[DFT-r2SCAN] AgBC4N4 in P-43m, Zn replacing N (ZnN), 1 out of 16 (remark: doubtful): substitution energy E_sub = 4.86 eV
[DFT-HSE06] tetragonal TaAgO3(101) slab, 6.4 Å thin film: surface energy σ = 0.56 J/m2
[DFT-PBEsol] CsICl6 in R-3m (remark: doubtful): electron effective mass = 0.74 m_0
[DFT-PBEsol] FeAgO2(001) slab in C2/c, 7.4 Å thin film: E_vac − EF = 4.40 eV
[HSE12s] Ga4CuCo5(110) slab in P4/mmm, 6.0 Å thin film: net spin moment = 0.92 Bohr magnetons per atom
[WC] CrCuBaAs2 in I-4m2 (remark: doubtful: it includes the strain energy of another functional's geometry): formation energy per atom = -0.57 eV atom⁻¹
[BEEF-vdW] VMg2I6 in P-1, Cl replacing I (Cl(I)) (next to 3 Mg), 1 out of 24: total spin magnetic moment of the cell = 12 μB, highest spin magnetic moment among all atomic sites = 2.681 μB
[DFT-r2SCAN] MoVO5 in Cm: cell parameter a = 9.373 Å, unit-cell parameter b = 3.724 Å, length of lattice vector c = 6.383 Å